Simulation summary

| Crystal | Symmetry | Theory | Remark | Result |
|---|---|---|---|---|
| KAgAlF6 | C2 | r2SCAN shifted to the HSE06 gap | - | calculated absorption threshold measured from the band-gap energy 0.10 eV; direct absorption edge (α = 10 μm⁻¹) 3.79 eV; absorption coefficient at 589 nm from direct transitions 0.00 per μm; ideal solar cell efficiency for a 0.5 μm thick absorber with direct absorption only 4.1 % |
| Ca2PtSn3 | Cm | DFT-r2SCAN | - | density of states at the Fermi energy 0.42 per eV per atom |
| Ba6PSe2Cl3 | C2/m | r2SCAN+rVV10 | - | unscreened free-carrier plasma energy ħω_p 3.30 eV; energy of the lowest plasmon mode 1.53 eV; photon-energy span of the clear window above the plasmon 0.79 eV; solar absorptivity of the opaque material 64 %; visible transmittance T_vis at a film thickness of 10 nm 90 %; spectral width of the indefinite-permittivity range 0.00 eV |
| Mg2MnMoO6 | P1 | r2SCAN+U | - | average atomic basin volume of magnesium from Bader analysis 4.7 Å3; average atomic basin volume of manganese from Bader analysis 8.2 Å3; average atomic basin volume of molybdenum from Bader analysis 9.4 Å3; average atomic basin volume of oxygen from Bader analysis 13.0 Å3 |
| TiMoGa6 | P4/mmm | DFT-r2SCAN | - | per-atom electron population of the occupied Ti(3d) states 3.2; titanium 3d band centre (filled states only, Fermi level at zero) -1.90 eV; per-atom electron population of the occupied Mo(4d) states 5.5; molybdenum 4d band centre (filled states only, Fermi level at zero) -2.78 eV; per-atom electron population of the occupied Ga(4s) states 1.0; gallium 4s band centre (filled states only, Fermi level at zero) -7.10 eV |
| GdURu2 | P4/mmm | DFT-r2SCAN | - | gadolinium site moment 7.17 μB; uranium site moment 1.52 μB; ruthenium site moment -0.42 μB |
| BaLaS2 | R-3m | r2SCAN+rVV10 | - | optical dielectric constant (real part, 633 nm) 1.3; imaginary relative permittivity (2nk) at 633 nm 1.9 |
| Ca2Cu3InGa4 | P-4m2 | DFT-r2SCAN | metallic, and in good metals electrons carry most of the heat | bulk-to-shear modulus ratio 2.24; longitudinal wave speed cL 4.46 km s⁻¹; transverse speed of sound 2.36 km s⁻¹; mean sound speed 2.64 km s⁻¹; Debye temperature θD 296 K; amorphous limit of the lattice thermal conductivity 0.73 W/m·K |
| K2NpSbO6 | Fm-3m | DFT-r2SCAN | - | effective mass of electrons 1.60 mₑ |
| InZrS2 | R-3m | r2SCAN+rVV10 | - | principal component of the electric field gradient at the indium site 6.39 ×10²¹ V/m²; electric field gradient asymmetry η at the indium nucleus 0.00; absolute value of the nuclear quadrupole coupling constant of indium 119 MHz; frequency of the uppermost In NQR line 19.9 MHz; principal component of the electric field gradient at the zirconium site -2.77 ×10²¹ V/m²; electric field gradient asymmetry η at the zirconium nucleus 0.00 |
| C14H24Cl2N4O10 | P-1 | r2SCAN+rVV10 | - | atomic volume 9.0 Å³/atom |
| KCuSc2S4 | Cmcm | r2SCAN shifted to the HSE06 gap | - | static index of refraction (electronic only) 2.56; ε_inf 6.57; index of refraction n for 589 nm light 2.88; Δn(λ → ∞) 0.189; birefringence at a wavelength of 589 nm 0.206; direct absorption edge (α = 1 μm⁻¹) 2.08 eV |
| La5AsTe5 | C2/m | r2SCAN+rVV10 | - | Drude plasma frequency 2.87 eV; root-mean-square Fermi velocity 5.41 ×10⁵ m/s; resistivity–mean free path product (ρλ) 33.2 ×10⁻¹⁶ Ω m²; smallest principal plasma frequency 2.50 eV; maximum plasma frequency 3.23 eV; ρλ product along the best axis 27.3 ×10⁻¹⁶ Ω m² |
| Ho2O2(CN2) | P-3m1 | DFT-r2SCAN | - | distance between the nearest carbon and nitrogen atoms 1.23 angstrom; distance between the nearest holmium and oxygen atoms 2.21 angstrom |
| Ba2MgAu4Ga3 | P-4m2 | DFT-r2SCAN | - | Ba-5d N(EF) per eV per Ba atom 0.93; Au-5d N(EF) per eV per Au atom 0.12; Ga-4s N(EF) per eV per Ga atom 0.071; Ga-4p N(EF) per eV per Ga atom 1.07 |
| MgScVS4 | Imma | DFT-HSE06 | - | calculated VBM–CBM gap 1.93 eV |
| SrMnSnBr6 | P-31c | r2SCAN+U+rVV10 | - | in-plane electron effective mass m*ab 0.81 mₑ; electron m* (∥ c) 0.58 mₑ |
| Sr2CoPN | P21/m | DFT-r2SCAN | - | conduction-band effective mass along b 1.9 mₑ; me* (6° from a*) 3.7 mₑ; electron m* at 6° relative to the c axis 8.2 mₑ |
| Cs2SeS2 | Cmc21 | r2SCAN+rVV10 | - | effective mass of electrons 0.61 mₑ |
| Fe2Ni2Cu | C2/m | DFT-r2SCAN | - | G-modulus 67.1 GPa; elastic modulus 180 GPa; Poisson's ratio 0.34; crystal density 8.61 g/cm^3; bulk modulus B 185 GPa; universal anisotropy index (5G_V/GR + KV/KR − 6) 3.4 |
| Pd3Zn2Al | P-3m1 | DFT-r2SCAN | metallic, and in good metals electrons carry most of the heat | bulk-to-shear modulus ratio 5.07; longitudinal wave speed cL 4.68 km s⁻¹; transverse speed of sound 1.85 km s⁻¹; mean sound speed 2.10 km s⁻¹; Debye temperature θD 259 K; amorphous limit of the lattice thermal conductivity 0.80 W/m·K |
| Fe2Pd5Cu | I4/mmm | DFT-r2SCAN | - | heat of formation -0.14 eV/atom |
| InSn3 | P-6m2 | DFT-r2SCAN | - | reflectance at a wavelength of 450 nm 88 %; reflectance at a wavelength of 550 nm 87 %; reflectance at a wavelength of 633 nm 90 %; reflectance at a wavelength of 650 nm 90 % |
| Yb2OS2 | P21/c | DFT-r2SCAN | - | calculated VBM–CBM gap 0.00 eV |
| Sr4Ca4Mn7FeO24 | Cm | r2SCAN+U | - | net magnetization 0.19 T; spin polarization at the Fermi level 72 % |
| Sn6SiO8 | F-43m | DFT-r2SCAN | - | per-atom electron population of the occupied O(2p) states 5.0; occupied O 2p band center relative to the valence band maximum -4.22 eV |
| PdSb2O4 | P4/ncc | DFT-r2SCAN | - | Fermi-level density of states g(EF) in the presence of SOC 0.11 per eV per atom |
| BiFeO3 | R-3 | r2SCAN+U | - | ab-plane hole mass 4.8 mₑ; effective mass of holes in the c direction 5.6 mₑ |
| Hf4NiIr3 | I4/mmm | DFT-r2SCAN | - | reflectance at a wavelength of 450 nm 36 %; reflectance at a wavelength of 550 nm 43 %; reflectance at a wavelength of 633 nm 51 %; reflectance at a wavelength of 650 nm 53 % |
| MnCu3 | I4/mmm | DFT-r2SCAN | - | optical dielectric constant (real part, 633 nm) -3.9; imaginary relative permittivity (2nk) at 633 nm 11 |
| ordered Cs0.6Na0.4I | Immm | DFT-HSE06 | - | calculated minimum vertical gap between the valence and conduction bands 4.74 eV; calculated energy gap including spin-orbit interaction 4.43 eV; calculated Eg^dir (with SOC) 4.43 eV |
| Au2Bi | I4/mmm | DFT-r2SCAN | - | absorptive part of the interband relative permittivity at 3 eV 11; absorptive part of the interband relative permittivity at 5 eV 6.3 |